Computed values

We ran DFT-HSE06 on a (100)-oriented surface of Cr-Ru compound CrRu$_2$ [C2/m] (4.6 Å film) and found that its DOS near E$_F$ (about ±0.2 eV) is 0.789 states/eV per atom.
We ran HISS on AgCu2Al2 [P4/mbm] and found that its DOS near E$_F$ (about ±0.2 eV) is 0.170 states/eV per atom.
When La$_6$CSb$_2$ [Fm$\bar{3}$m] is calculated with r2SCAN+D3(BJ), the DOS near E$_F$ (about ±0.2 eV) is 1.191 states/eV per atom.
When a (100)-oriented surface of CaAu$_2$Si$_2$ (calcium gold silicide) [I4/mmm] (6.5 Å film) is calculated with TM (remark: doubtful), the DOS near E$_F$ (about ±0.2 eV) is 0.356 states/eV per atom.
When a (11$\bar{2}$0)-oriented surface of Sc-Au-Cu-Ga compound Sc$_4$Au$_2$CuGa [R$\bar{3}$m] (4.7 Å film) is calculated with HSE12s, the DOS near E$_F$ (about ±0.2 eV) is 0.613 states/eV per atom.
We ran MVS on a thin film exposing the (001) face of CaCrO$_3$ (calcium chromium oxide) (about 8 Å thick, with Se for the outermost O) and found that its DOS near E$_F$ (about ±0.2 eV) is 0.390 states/eV per atom, its spin polarisation in the vicinity of the Fermi level is 100 % and its maximum atom-resolved spin moment is 2.670 μB.
When the (110) surface of MgAg8In2 [C2/m] (8.1 Å film) is calculated with DFT (LDA), the DOS near E$_F$ (about ±0.2 eV) is 0.311 states/eV per atom.
We ran DFT-r2SCAN on a (100)-oriented surface of Sr-Ag-In compound SrAg$_5$In [I$\bar{4}$m2] (3.6 Å film) (remark: doubtful) and found that its DOS near E$_F$ (about ±0.2 eV) is 0.442 states/eV per atom.
We ran r2SCAN+SOC on a (001)-oriented surface of Ba-Pt-In compound BaPt$_4$In$_6$ [I$\bar{4}$2m] (10.0 Å film) (remark: doubtful) and found that its DOS near E$_F$ (about ±0.2 eV) is 0.633 states/eV per atom.
When the (110) surface of Co5GeSi4 [P4/m] (13.6 Å film) is calculated with DFT-PBEsol, the DOS near E$_F$ (about ±0.2 eV) is 0.426 states/eV per atom.
When a (100)-oriented surface of CaNiO$_3$ (calcium nickel oxide) [I4/mcm] (7.6 Å film) is calculated with vdW-DF2, the DOS near E$_F$ (about ±0.2 eV) is 0.721 states/eV per atom, the spin polarisation in the vicinity of the Fermi level is -40.88 % and the maximum atom-resolved spin moment is 0.353 μB.
When the Pd-Au-Cu-Sn compound Pd$_2$AuCuSn$_4$ [P$\bar{3}$m1] is calculated with DFT-HSE06 (remark: doubtful), the DOS near E$_F$ (about ±0.2 eV) is 0.315 states/eV per atom.